According to PBEsol, Rb3InS3 in C2/m has a lattice constant a of 8.906 Å, a lattice constant b of 13.56 Å and a lattice constant c of 7.840 Å.

According to PBEsol, an Al atom occupying a Cd lattice site (Al_{Cd}) in CdHgSe2 in P3m1 (substituted fraction x = 1/9) has a substitution energy of -0.17 eV.

According to PBE, a neutral Ta-on-Sc antisite in ScTaC2 in R-3m (28-atom cell) has a mean outward shift of the defect site's first shell of neighbours of -0.056 Å and a largest shift of a host atom of 0.057 Å.

According to BLYP, Cu3Sn in P63/mmc (remark: doubtful) has a density of states within about 0.2 eV of the Fermi level of 0.281 states/eV per atom.

At the r²SCAN level, W substituting for Nb in Ti2TaNbRu4 in R-3m (1 in 4) shows a density of states within about 0.4 eV of the Fermi level of 1.071 states/eV per atom.

According to PBE, NaLiSc4Au2O8 in P-1 has a formation energy of -2.53 eV per atom.

According to PW91, K2PbPBr in Cmmm (remark: doubtful: the k-mesh, or the interpolation on it, may be too coarse) has a volume of 36.7 Å³ per atom.

At the r2SCAN+rVV10 level, a Ba atom occupying a K lattice site (Ba_{K}) in KRb2Au3Sb2 in R-3m (substituted fraction x = 1/4) (remark: doubtful: it includes the strain energy of another functional's geometry) shows a substitution energy of -0.31 eV.